Calculated properties

Calculations on Rh3In2Sn2 (R-3m, rhombohedral) with r²SCAN yield an absorption cross section per unit volume of a small sphere in water from 400 to 700 nm of 18 μm²/μm³ and an absorption cross section per unit volume of a small sphere in water from 700 to 1350 nm of 5.0 μm²/μm³.
With r²SCAN, we obtain for LaPt2ZnGa2 (P-3m1, trigonal) an absorption cross section per unit volume of a small sphere in water from 400 to 700 nm of 21 μm²/μm³ and an absorption cross section per unit volume of a small sphere in water from 700 to 1350 nm of 4.3 μm²/μm³.
With r²SCAN, we obtain for VMoRu2 (P4/mmm, tetragonal) an absorption cross section per unit volume of a small sphere in water from 400 to 700 nm of 7.0 μm²/μm³ and an absorption cross section per unit volume of a small sphere in water from 700 to 1350 nm of 2.2 μm²/μm³.
Calculations on MnCoPdAl (F-43m, cubic) with r²SCAN yield an absorption cross section per unit volume of a small sphere in water from 400 to 700 nm of 16 μm²/μm³ and an absorption cross section per unit volume of a small sphere in water from 700 to 1350 nm of 9.0 μm²/μm³.
Calculations on Co2ZrIn (Fm-3m, cubic) with r²SCAN yield an absorption cross section per unit volume of a small sphere in water from 400 to 700 nm of 10 μm²/μm³ and an absorption cross section per unit volume of a small sphere in water from 700 to 1350 nm of 5.6 μm²/μm³.
With r²SCAN, we obtain for Cu5ZnGe (Cmmm, orthorhombic) an absorption cross section per unit volume of a small sphere in water from 400 to 700 nm of 23 μm²/μm³ and an absorption cross section per unit volume of a small sphere in water from 700 to 1350 nm of 2.6 μm²/μm³.
Calculations on La6CoRh2Ir (R3, rhombohedral) with r²SCAN yield an absorption cross section per unit volume of a small sphere in water from 400 to 700 nm of 14 μm²/μm³ and an absorption cross section per unit volume of a small sphere in water from 700 to 1350 nm of 5.1 μm²/μm³.
Calculations on WRu5Si4 (P4/mmm, tetragonal) with r²SCAN yield an absorption cross section per unit volume of a small sphere in water from 400 to 700 nm of 9.9 μm²/μm³ and an absorption cross section per unit volume of a small sphere in water from 700 to 1350 nm of 7.7 μm²/μm³.
Calculations on LaMn2Si2B (P4/mmm, tetragonal) with r²SCAN yield an absorption cross section per unit volume of a small sphere in water from 400 to 700 nm of 15 μm²/μm³ and an absorption cross section per unit volume of a small sphere in water from 700 to 1350 nm of 5.2 μm²/μm³.
Calculations on RhTe (rhodium monotelluride) (P21/c, monoclinic) with r²SCAN yield an absorption cross section per unit volume of a small sphere in water from 400 to 700 nm of 15 μm²/μm³ and an absorption cross section per unit volume of a small sphere in water from 700 to 1350 nm of 4.5 μm²/μm³.
With r²SCAN, we obtain for La2RuCu (P21/m, monoclinic) an absorption cross section per unit volume of a small sphere in water from 400 to 700 nm of 12 μm²/μm³ and an absorption cross section per unit volume of a small sphere in water from 700 to 1350 nm of 4.1 μm²/μm³.
With r²SCAN, we obtain for Y3Al2Ge4 (P-1, triclinic) an absorption cross section per unit volume of a small sphere in water from 400 to 700 nm of 12 μm²/μm³ and an absorption cross section per unit volume of a small sphere in water from 700 to 1350 nm of 4.3 μm²/μm³.
With r²SCAN, we obtain for HfZrSbAs (P63mc, hexagonal) an absorption cross section per unit volume of a small sphere in water from 400 to 700 nm of 13 μm²/μm³ and an absorption cross section per unit volume of a small sphere in water from 700 to 1350 nm of 6.0 μm²/μm³.
With r²SCAN, we obtain for Ba4Au3Br (Cmmm) an absorption cross section per unit volume of a small sphere in water from 400 to 700 nm of 39 μm²/μm³ and an absorption cross section per unit volume of a small sphere in water from 700 to 1350 nm of 9.7 μm²/μm³.
With r²SCAN, we obtain for KLi4Pd3F12 (Im-3, cubic) an absorption cross section per unit volume of a small sphere in water from 400 to 700 nm of 1.2 μm²/μm³ and an absorption cross section per unit volume of a small sphere in water from 700 to 1350 nm of 1.3 μm²/μm³.
With r²SCAN, we obtain for CaCuSn2 (P21/m, monoclinic) an absorption cross section per unit volume of a small sphere in water from 400 to 700 nm of 15 μm²/μm³ and an absorption cross section per unit volume of a small sphere in water from 700 to 1350 nm of 6.4 μm²/μm³.
With r²SCAN, we obtain for SrRhGe2Si (I4mm, tetragonal) an absorption cross section per unit volume of a small sphere in water from 400 to 700 nm of 19 μm²/μm³ and an absorption cross section per unit volume of a small sphere in water from 700 to 1350 nm of 4.1 μm²/μm³.
With r²SCAN, we obtain for Cu2Au6Ge (C2/m, monoclinic) an absorption cross section per unit volume of a small sphere in water from 400 to 700 nm of 22 μm²/μm³ and an absorption cross section per unit volume of a small sphere in water from 700 to 1350 nm of 2.4 μm²/μm³.
With r²SCAN, we obtain for ZrNb2Mo2 (Cmcm, orthorhombic) an absorption cross section per unit volume of a small sphere in water from 400 to 700 nm of 12 μm²/μm³ and an absorption cross section per unit volume of a small sphere in water from 700 to 1350 nm of 4.2 μm²/μm³.
With r²SCAN, we obtain for CuSe2 (copper diselenide) (P63/mmc, hexagonal) an absorption cross section per unit volume of a small sphere in water from 400 to 700 nm of 28 μm²/μm³ and an absorption cross section per unit volume of a small sphere in water from 700 to 1350 nm of 11 μm²/μm³.
With r²SCAN, we obtain for HfV6Ge6 (P6/mmm, hexagonal) an absorption cross section per unit volume of a small sphere in water from 400 to 700 nm of 12 μm²/μm³ and an absorption cross section per unit volume of a small sphere in water from 700 to 1350 nm of 4.7 μm²/μm³.
With r²SCAN, we obtain for YbPt4Hg (F-43m, cubic) an absorption cross section per unit volume of a small sphere in water from 400 to 700 nm of 13 μm²/μm³ and an absorption cross section per unit volume of a small sphere in water from 700 to 1350 nm of 5.8 μm²/μm³.
Calculations on Pd2ZnAl (P4/mmm, tetragonal) with r²SCAN yield an absorption cross section per unit volume of a small sphere in water from 400 to 700 nm of 39 μm²/μm³ and an absorption cross section per unit volume of a small sphere in water from 700 to 1350 nm of 1.5 μm²/μm³.
Calculations on Zn4Ga2Al (R-3m, rhombohedral) with r²SCAN yield an absorption cross section per unit volume of a small sphere in water from 400 to 700 nm of 3.3 μm²/μm³ and an absorption cross section per unit volume of a small sphere in water from 700 to 1350 nm of 0.97 μm²/μm³.
With r²SCAN, we obtain for Ti5Rh2In4 (Pbam, orthorhombic) an absorption cross section per unit volume of a small sphere in water from 400 to 700 nm of 15 μm²/μm³ and an absorption cross section per unit volume of a small sphere in water from 700 to 1350 nm of 4.5 μm²/μm³.
Calculations on LaRhGeO (P4/nmm) with r²SCAN yield an absorption cross section per unit volume of a small sphere in water from 400 to 700 nm of 17 μm²/μm³ and an absorption cross section per unit volume of a small sphere in water from 700 to 1350 nm of 3.5 μm²/μm³.
With r²SCAN, we obtain for Hf4AlC2O (P-6m2, hexagonal) an absorption cross section per unit volume of a small sphere in water from 400 to 700 nm of 16 μm²/μm³ and an absorption cross section per unit volume of a small sphere in water from 700 to 1350 nm of 4.6 μm²/μm³.
Calculations on MoGaGe (P3212, trigonal) with r²SCAN yield an absorption cross section per unit volume of a small sphere in water from 400 to 700 nm of 7.7 μm²/μm³ and an absorption cross section per unit volume of a small sphere in water from 700 to 1350 nm of 3.2 μm²/μm³.
Calculations on V2CoPtH (P4/mmm) with r²SCAN yield an absorption cross section per unit volume of a small sphere in water from 400 to 700 nm of 9.6 μm²/μm³ and an absorption cross section per unit volume of a small sphere in water from 700 to 1350 nm of 3.6 μm²/μm³.
Calculations on Mn2AlC (P63/mmc) with r²SCAN yield an absorption cross section per unit volume of a small sphere in water from 400 to 700 nm of 12 μm²/μm³ and an absorption cross section per unit volume of a small sphere in water from 700 to 1350 nm of 4.8 μm²/μm³.
With r²SCAN, we obtain for YRh6Ge3Si (P-6m2, hexagonal) an absorption cross section per unit volume of a small sphere in water from 400 to 700 nm of 14 μm²/μm³ and an absorption cross section per unit volume of a small sphere in water from 700 to 1350 nm of 4.5 μm²/μm³.
With r²SCAN, we obtain for ZnAl14Si (Amm2) an absorption cross section per unit volume of a small sphere in water from 400 to 700 nm of 2.3 μm²/μm³ and an absorption cross section per unit volume of a small sphere in water from 700 to 1350 nm of 0.69 μm²/μm³.